| formula | symmetry | method | E<sub>form</sub> [eV/atom] | lab value |
|---|---|---|---|---|
| PtPdSeBr<sub>2</sub> | Imm2 | r2SCAN+rVV10 | -0.36 | - |
| AgCa<sub>2</sub>NaSb<sub>2</sub> | Pmn2<sub>1</sub> | HSE06 | -0.83 | - |
| Rb₃MoO₄F | R3m | r2SCAN | -2.40 | - |
| Sr<sub>7</sub>Ge<sub>2</sub>Te<sub>2</sub>S<sub>7</sub> | Pmn2<sub>1</sub> | r2SCAN | -1.91 | - |
| YbCu5 | P6/mmm | BEEF-vdW | -0.15 | - |
| ordered PdCd<sub>0.5</sub>Zn<sub>0.5</sub> | P4/mmm | PBEsol | -0.52 | - |
| IrSrH<sub>7</sub> | P2<sub>1</sub>/m | r2SCAN+rVV10 | -0.45 | - |
| Sn<sub>5</sub>Li<sub>13</sub> | P-3m1 | r2SCAN | -0.44 | - |
| Ta<sub>3</sub>Ba<sub>2</sub>KO<sub>10</sub> | Amm2 | r2SCAN | -3.16 | - |
| SrPoO3 | R3c | HSE06 | -1.77 | - |
| ordered Cs<sub>0.5</sub>Li<sub>1.5</sub>S | C2/m | r2SCAN+rVV10 | -1.43 | - |
| Lu<sub>3</sub>As<sub>2</sub>Te | P-3m1 | r2SCAN+rVV10 | -1.65 | - |
| Ir<sub>2</sub>Lu<sub>2</sub>B | Immm | PBEsol | -0.69 | - |
| LiI | P6<sub>3</sub>mc | r2SCAN | -1.39 | LiI (cubic, Fm-3m): formation enthalpy -271 kJ/mol, or -1.4 eV/atom |
| AlCuCl<sub>4</sub> | P-42c | optB86b-vdW | -1.35 | - |
| ZrCl<sub>3</sub> | R-3c | r2SCAN+D4 | -2.09 | ZrCl3 (trigonal, P-3m1): formation enthalpy -714.2 kJ/mol (298 K) |